DFT results

formula	space group	case	functional	remark	result	measured
trigonal Hg3Be3SeTe5	P3m1, #156	uniaxial strain ∥ [0001]: -1%	r2SCAN meta-GGA	-	avg. transverse strain ε_T 0.306 %	-
tetragonal Mn2Fe3	I4/mmm, #139	-	PET-OMat-S (machine-learned potential)	without LO-TO splitting	highest phonon wavenumber at q = 0 (without LO–TO splitting) 290 cm-1	-
cubic CoTa	Pm-3m, #221	(001)-plane biaxial strain: -2%	HSE06 hybrid DFT	not the ground state; doubtful	E_strain 12.84 meV/atom; average in-plane stress (tensile positive) -7.168 GPa	-
Ag3PTe4	P-43m	-	HSEsol	-	computed energy gap 0.0 eV	-
CBrN	I4mm	at 2 GPa	r2SCAN meta-GGA	-	computed smallest direct gap 4.911 eV	-
hexagonal BTe3O3F15	P6_3/m, #176	-	TPSSh	-	computed smallest direct gap 5.808 eV	-
tetragonal ZnSnPbS3	I4mm, #107	-	r2SCAN meta-GGA	-	V/N 24 A^3/atom	-
orthorhombic Al3TaTi2	Cmmm, #65	uniaxial strain ∥ [100]: -1.2%	r2SCAN meta-GGA	-	lattice constant a 3.939 Å; cell length b 12.00 Å; unit-cell edge length c 4.089 Å; crystallographic density D_x 6.147 g cm⁻³; nearest-neighbor distance averaged over all atoms 2.800 Å; smallest first-neighbour distance of tantalum 2.801 Å	-
cubic Pd6BBi2	Fm-3m, #225	-	TM	-	computed energy gap 0.0 eV	-
monoclinic GeF4 (tetrafluorogermane)	C2/c, #15	(010) biaxial strain, ε_∥ = +3%, ε_⊥ = 0	DD-r2SCANH	-	computed energy gap 13.4 eV	-
Fe3Pt	P4/mmm	-	OFR2	-	net magnetic moment μ 2.2 μB/atom	Fe3Pt (Cu3Au (L1_2) type, ordered, Pm-3m): saturation moment per atom 2.2 μB (extrapolated to 0 K, magnetization)
rhombohedral PtAl2SrO6	R-3, #148	-	r2SCAN meta-GGA	doubtful	effective mass of electrons 2.27 m₀	-